Calculated properties

We ran ωB97M-V//r²SCAN+rVV10 on the reaction Ti* + 4 Htfac(g) → Ti vacancy holding 4 H + Ti(tfac)4(g) (tfac = trifluoroacetylacetonate) at a top Ti atom (originally bonded to 5 O) on clean anatase TiO2(101) (1.55 nm² supercell) (remark: r2SCAN+rVV10 missed its lab check on which materials etch) and found that its overall reaction energy per atom removed is -1.16 eV.

When the etch reaction 1/2 Y2O3(s) + 3 CH3SH(g) → Y(SCH3)3(g) + 1.5 H2O(g) of solid Y2O3 (Ia-3) is calculated with r²SCAN+rVV10, the overall reaction energy per atom removed is 3.83 eV.

We ran rev-vdW-DF2//r²SCAN+rVV10 on the reaction Al* + 3 F* + 2 N2H4(g) → Al vacancy + AlF3(N2H4)2(g) at a top Al atom (originally bonded to 5 F) on 5-fold site of α-AlF3(01-12) (1.92 nm² supercell) (remark: not checked against measurements) and found that its overall reaction energy per atom removed is 2.07 eV.

When the etch reaction 1/2 La2O3(s) + 3 HCl(g) + 2 NH3(g) → LaCl3(NH3)2(g) + 1.5 H2O(g) of solid La2O3 (P-3m1) is calculated with ωB97M-V//r²SCAN+rVV10 (remark: only r2SCAN+rVV10 has a lab check's verdict), the overall reaction energy per atom removed is -1.70 eV.

When the etch reaction 1/2 Al2O3(s) + 3 HCl(g) + 2 PEt3(g) → AlCl3(PEt3)2(g) + 1.5 H2O(g) of bulk Al2O3 (R-3c) is calculated with ωB97M-V//r²SCAN+rVV10 (remark: only r2SCAN+rVV10 has a lab check's verdict), the overall reaction energy per atom removed is -0.80 eV.

When the reaction Sr* + 2 F* + 2 Ga(NMe2)3(g) → Sr vacancy + Sr(NMe2)2(g) + 2 GaF(NMe2)2(g) at a top Sr atom (originally bonded to 7 F) on (111) facet of SrF2 (1.29 nm² supercell) is calculated with r²SCAN+rVV10 (remark: this method missed its lab check on which materials etch), the overall reaction energy per atom removed is 8.71 eV.

We ran HSE06-D3(BJ)//r²SCAN+rVV10 on the etch reaction LaCl3(s) + iPrOH(g) → LaCl2(OiPr)(g) + HCl(g) of solid LaCl3 (P63/m) (remark: only r2SCAN+rVV10 has a lab check's verdict) and found that its overall reaction energy per atom removed is 4.07 eV.

We ran r²SCAN+rVV10 on the reaction Ga* + 3 F* + 2 CH3OH(g) → Ga vacancy + GaF(OCH3)2(g) + 2 HF(g) at a top Ga atom (originally bonded to 6 F) on GaF3(01-12) (6-fold coordinated site) (2.01 nm² supercell) (remark: this method missed its lab check on which materials etch) and found that its overall reaction energy per atom removed is 5.14 eV.

We ran r²SCAN+rVV10 on the reaction Hf* + 4 F* + SiCl4(g) → Hf vacancy + HfF3Cl(g) + SiFCl3(g) at a top Hf atom (originally bonded to 6 F) on (-111) facet of HfF4 (1.78 nm² supercell) (remark: this method missed its lab check on which materials etch) and found that its overall reaction energy per atom removed is 2.60 eV.

We ran r²SCAN+rVV10 on the reaction Zr* + 4 F* + 4 Ga(NMe2)3(g) → Zr vacancy + Zr(NMe2)4(g) + 4 GaF(NMe2)2(g) at a top Zr atom (originally bonded to 6 F) on amorphous form of ZrF4 (1.39 nm² supercell) (remark: this method missed its lab check on which materials etch; one site of one small amorphous model) and found that its overall reaction energy per atom removed is 4.95 eV.

When the reaction Ni* + 2 F* + 2 C2H6(g) → Ni vacancy + Ni(C2H5)2(g) + 2 HF(g) at a top Ni atom (originally bonded to 5 F) on (110) facet of NiF2 (1.20 nm² supercell) is calculated with ωB97M-V//r²SCAN+rVV10 (remark: r2SCAN+rVV10 missed its lab check on which materials etch), the overall reaction energy per atom removed is 7.93 eV.

When the etch reaction CuBr(s) + 2 pyridine(g) → CuBr(py)2(g) (py = pyridine) of solid CuBr (F-43m) is calculated with RPBE//r²SCAN+rVV10 (remark: only r2SCAN+rVV10 has a lab check's verdict), the overall reaction energy per atom removed is -0.40 eV.

We ran HSE06-D3(BJ)//r²SCAN+rVV10 on the etch reaction CoO(s) + 2 HCl(g) + 2 NH3(g) → CoCl2(NH3)2(g) + H2O(g) of solid CoO (Fm-3m) (remark: only r2SCAN+rVV10 has a lab check's verdict; another spin state is close in energy) and found that its overall reaction energy per atom removed is -1.73 eV.

When the etch reaction ZnF2(s) + 2 iPrOH(g) → Zn(OiPr)2(g) + 2 HF(g) of solid ZnF2 (P42/mnm) is calculated with ωB97M-V//r²SCAN+rVV10 (remark: only r2SCAN+rVV10 has a lab check's verdict), the overall reaction energy per atom removed is 3.40 eV.

When the reaction Cd* + 2 F* + 2 SiI4(g) → Cd vacancy + CdI2(g) + 2 SiFI3(g) at a top Cd atom (originally bonded to 7 F) on CdF2(111) (1.50 nm² cell) is calculated with RPBE//r²SCAN+rVV10 (remark: r2SCAN+rVV10 missed its lab check on which materials etch), the overall reaction energy per atom removed is -0.87 eV.

When the reaction Pb* + 2 F* + H2(g) → Pb vacancy + PbHF(g) + HF(g) at a top Pb atom (originally bonded to 7 F) on β-PbF2 (111) surface (1.35 nm² supercell) is calculated with HSE06-D3(BJ)//r²SCAN+rVV10 (remark: r2SCAN+rVV10 missed its lab check on which materials etch; may include a rearrangement of the surface; the vacancy's form may be peculiar to r2SCAN+rVV10), the overall reaction energy per atom removed is 4.25 eV.

When the reaction Sn* + 4 F* + 4 SiBr4(g) → Sn vacancy + SnBr4(g) + 4 SiFBr3(g) at a top Sn atom (originally bonded to 6 F) on SnF4(001) (1.65 nm² cell) is calculated with HSE06-D3(BJ)//r²SCAN+rVV10 (remark: r2SCAN+rVV10 missed its lab check on which materials etch), the overall reaction energy per atom removed is -0.20 eV.

When the reaction In* + 3 F* + N2H4(g) → In vacancy + InF3(N2H4)(g) at a top In atom (originally bonded to 6 F) on (01-12) facet of InF3 (1.17 nm² supercell) is calculated with ωB97M-V//r²SCAN+rVV10 (remark: not checked against measurements), the overall reaction energy per atom removed is 3.32 eV.

When the reaction Zr* + 4 F* + 3 H(Me2amd)(g) → Zr vacancy + ZrF(Me2amd)3(g) + 3 HF(g) (Me2amd = N,N'-dimethylacetamidinate) at a top Zr atom (originally bonded to 6 F) on β-ZrF4 (-111) surface (1.80 nm² supercell) is calculated with HSE06-D3(BJ)//r²SCAN+rVV10 (remark: r2SCAN+rVV10 missed its lab check on which materials etch), the overall reaction energy per atom removed is 3.72 eV.

When the reaction Y* + 3 F* + 2 Hhfac(g) → YF(hfac)2(g) + 2 HF(g) at the added Y atom (originally bonded to 6 F) on YF3(010) with one added YF3 unit (1.66 nm² supercell) is calculated with ωB97M-V//r²SCAN+rVV10 (remark: r2SCAN+rVV10 missed its lab check on which materials etch), the overall reaction energy per atom removed is 1.94 eV.

We ran ωB97M-V//r²SCAN+rVV10 on the etch reaction ScF3(s) + 3 HNMe2(g) → Sc(NMe2)3(g) + 3 HF(g) of solid ScF3 (Pm-3m) (remark: only r2SCAN+rVV10 has a lab check's verdict) and found that its overall reaction energy per atom removed is 7.92 eV.

When the reaction Co* + 2 Cl* + 2 PEt3(g) → CoCl2(PEt3)2(g) at the added Co atom (originally bonded to 4 Cl) on CoCl2(10-14) with one added CoCl2 unit (1.49 nm² supercell) is calculated with HSE06-D3(BJ)//r²SCAN+rVV10 (remark: not checked against measurements; another spin state is close in energy), the overall reaction energy per atom removed is -1.63 eV.

When the etch reaction MgCl2(s) + 2 CNCH3(g) → MgCl2(CNCH3)2(g) of solid MgCl2 (R-3m) is calculated with r²SCAN+rVV10, the overall reaction energy per atom removed is 0.76 eV.

When the etch reaction MnCl2(s) + 2 NH3(g) → Mn(NH2)2(g) + 2 HCl(g) of bulk MnCl2 (R-3m) is calculated with rev-vdW-DF2//r²SCAN+rVV10 (remark: only r2SCAN+rVV10 has a lab check's verdict), the overall reaction energy per atom removed is 4.38 eV.